Calculated properties

We ran TASK on tetragonal Mg₂SeTe (space group P4/mmm, no. 123) and found that its hole mass (harmonic mean over directions) is 0.412 m_e. When hexagonal TlGaSSe (space group P6₃mc, no. 186) is calculated with r²SCAN+D3(BJ), the lowest optical phonon at the zone centre (negative if imaginary) is 16.83 cm⁻¹. We ran HSEsol on tetragonal AgPdCuSn (space group I4̄m2, no. 119) and found that its computed band gap is 0.00 eV. When rhombohedral caesium dichlorobromide (space group R3̄m, no. 166) is calculated with GGA-PBEsol, the static permittivity is 8.2. When tetragonal LuTi₂Ga₄ (space group I4/mmm, no. 139) is calculated with PBEsol+DMFT, the largest lasting moment of a d shell in the paramagnet is 0.310 μB, the largest instantaneous moment of a d shell is 1.664 μB and the mass enhancement of the quasiparticles is 1.222. When cubic Ba₂ZnWS₆ (space group Fm3̄m, no. 225) is calculated with DFT-LDA, the density of states within about 0.2 eV of the Fermi level is 0.240 states/eV per atom. When tetragonal TiSi₂C₃ (space group I4̄m2, no. 119) (uniaxial strain ε = +1.5% along [001]) is calculated with MACE-MPA-0+D3(BJ) (machine-learned potential), the volume is 11.2 Å³ per atom. We ran SOGGA on orthorhombic EuCa₂Zn₂ (space group Cmmm, no. 65) and found that its energy of formation is -0.12 eV per atom. When RbLi2BiCl6 (space group R-3) is calculated with r²SCAN+D4, the computed band gap is 4.25 eV. When ScRhTe (space group F-43m) is calculated with r²SCAN, the shear modulus (Hill average) is 52.22 GPa, the Young's modulus (Hill average) is 136.9 GPa, the elastic constant C11 is 186.5 GPa, the elastic constant C12 is 87.25 GPa and the elastic constant C44 is 54.04 GPa. When SrCa2Te3 (space group P-3m1) is calculated with GAM, the hole mass (harmonic mean over directions) is 0.361 m_e, the shear modulus (Hill average) is 20.20 GPa, the Young's modulus (Hill average) is 49.91 GPa, the elastic constant C11 is 57.02 GPa and the elastic constant C12 is 17.39 GPa. We ran GGA-PBEsol on tetragonal Sr₂Au₂SSeF₂ (space group P4mm, no. 99) (remark: without LO-TO splitting) and found that its top optical phonon is 290 cm⁻¹. When rhombohedral CsK₃Pb₄O₆ (space group R3, no. 146) is calculated with r²SCAN, the hole mass (harmonic mean over directions) is 0.361 m_e, the highest zone-centre vibration of the computed cell is 578.3 cm⁻¹ and the energy of mixing from K2Pb2O3 and Cs2Pb2O3 in the I213 structure is 14.97 meV/atom. When tetragonal Y₄Au₃Li (space group P4/mmm, no. 123) ((001)-plane biaxial strain: +2.4%, cell clamped out of plane) is calculated with GGA-PBEsol, the density of states within about 0.2 eV of the Fermi level is 0.698 states/eV per atom, the energy relative to the unstrained cell is 12.84 meV/atom and the mean in-plane stress, positive in tension is 3.574 GPa. We ran TM on trigonal Zr₂SSe₂Te (space group P3m1, no. 156) and found that its density of states within about 0.2 eV of the Fermi level is 0.193 states/eV per atom. When orthorhombic Nb₅Ge (space group Cmmm, no. 65) is calculated with r²SCAN, the density is 8.511 g/cm³, the mean distance to the nearest neighbour is 2.801 Å, the lattice constant a is 4.427 Å, the lattice constant b is 13.63 Å, the lattice constant c is 3.474 Å and the mean distance from Nb to its 8 nearest neighbours is 2.837 Å.